{"compound": "Mg2PtCu3", "space_group": "R-3m, no. 166", "system": "(10-11)-oriented surface", "method": "r2SCAN meta-GGA", "specific surface energy [J/m²]": 1.47}
{"compound": "CaGe", "space_group": "P21/c, no. 14", "system": "(10-4)-oriented surface", "method": "r2SCAN meta-GGA", "specific surface energy [J/m²]": 0.65}
{"compound": "double perovskite Pb2MgTeO6", "space_group": "R-3, no. 148", "system": "(10-14)-oriented surface", "method": "r²SCAN+rVV10", "remark": "perhaps lowered by a distortion", "specific surface energy [J/m²]": 1.04}
{"compound": "Cs2Cd3S4", "space_group": "Ccce, no. 68", "system": "(011)-oriented surface", "method": "r²SCAN+rVV10", "specific surface energy [J/m²]": 0.46}
{"compound": "Dy15AsO24", "space_group": "R3, no. 146", "system": "(0001)-oriented surface", "method": "r2SCAN meta-GGA", "specific surface energy [J/m²]": 1.08}
{"compound": "NiPdGe", "space_group": "P63/mmc, no. 194", "system": "(10-13)-oriented surface, without spin polarization", "method": "GGA-PBEsol", "remark": "perhaps lowered by a distortion", "specific surface energy [J/m²]": 1.44}
{"compound": "Li7BiS2", "space_group": "C2/m, no. 12", "system": "(310)-oriented surface", "method": "r2SCAN meta-GGA", "specific surface energy [J/m²]": 0.32}
{"compound": "Y3ThCu8", "space_group": "Pmm2, no. 25", "system": "(010)-oriented surface", "method": "r2SCAN meta-GGA", "specific surface energy [J/m²]": 1.35}